Q: What does r2SCAN give for a (100) slab of calcium rhodium oxide (CaRhO3) in Cmcm (top layer CaRhO3, then CaRhO3)?
A: The direction-averaged surface stress (tensile positive) is -0.4 N/m.

Task: estimate the r2SCAN result for a (11-1) slab of strontium cerium iodide (SrCeI4) in C2/c (top layer half a plane of I, then I).
Answer: direction-averaged surface stress (tensile positive) 0.2 N/m

Q: What does r2SCAN+rVV10 give for the (121) surface of Li4Ba3Bi4 in Immm (ending in Li over Bi)?
A: The direction-averaged surface stress (tensile positive) is 0.2 N/m.

Task: estimate the r2SCAN result for a (101) slab of Li2SrGeS4 in I-42m (top layer half a plane of Sr, then S).
Answer: direction-averaged surface stress (tensile positive) 0.1 N/m

Task: estimate the r2SCAN result for a (001) slab of scandium niobium silicide (Sc2Nb3Si4) in Pnma (top layer Sc2Nb2, then Si).
Answer: direction-averaged surface stress (tensile positive) 1.1 N/m

Q: What does r2SCAN+rVV10 give for the (010) surface of CuInTeS in Cc (ending in Cu over S)?
A: The direction-averaged surface stress (tensile positive) is 0.0 N/m.

Q: What does r2SCAN give for a (100) slab of EuPdCd intermetallic in Pnma (top layer Eu, then Cd)?
A: The direction-averaged surface stress (tensile positive) is 0.9 N/m.

Task: estimate the r2SCAN result for a (100) slab of lanthanum indium oxide (LaInO) in P4/nmm (top layer half a plane of LaInO, then LaInO).
Answer: direction-averaged surface stress (tensile positive) -0.5 N/m

Q: What does r2SCAN+rVV10 give for a (010) slab of magnesium mercury sulfide (MgHg2S3) in Imm2 (top layer HgS, then MgS)?
A: The direction-averaged surface stress (tensile positive) is 0.0 N/m.

Task: estimate the r2SCAN result for a (001) slab of scandium phosphide (Sc3P) in Pnma (top layer P, then 3 Sc).
Answer: direction-averaged surface stress (tensile positive) -0.7 N/m

Q: What does r2SCAN give for a (0001) slab of Zr2N2S in P-3m1 (top layer half a plane of S, then Zr)?
A: The direction-averaged surface stress (tensile positive) is -0.6 N/m.

Task: estimate the r2SCAN result for a (201) slab of strontium silver gold oxide (Sr2AgAuO4) in C2/m (top layer O, then Sr2AgAuO2).
Answer: direction-averaged surface stress (tensile positive) 0.6 N/m